DFT results

DFT-r2SCAN run on ordered Ga0.5Al0.5N(01-13) surface (P3m1) finished: surface energy = 2.73 J m-2
DFT-r2SCAN run on Ca2BiMnO6(1 1 0) surface (P-1) (remark: perhaps lowered by a distortion) finished: surface energy = 0.88 J m-2
DFT-r2SCAN run on TiV5(1 0 -1) surface (P-1) finished: surface energy = 2.44 J m-2
DFT-r2SCAN run on perovskite TlCrO3(1 2 1) surface finished: surface energy = 1.24 J m-2
DFT-r2SCAN run on CuAsS(1 0 0) surface (Pbcn) finished: surface energy = 0.42 J m-2
DFT-r2SCAN run on β′-Ni2TiAl(1 1 1) surface, spin polarization neglected finished: surface energy = 2.32 J m-2
r2SCAN+rVV10 run on Sm4AlS2(1 3 0) surface (Cmcm) finished: surface energy = 1.02 J m-2
r2SCAN+rVV10 run on Sn3Te2S (P-3m1), (10-13) surface (remark: perhaps lowered by a distortion) finished: surface energy = 0.31 J m-2